ThPb3 [Pm-3m] was studied in PBEsol with the coupling to phonons, with spin-orbit coupling, where its Sommerfeld constant γ calculated with spin-orbit interaction equals 16.26 mJ/(mol K²).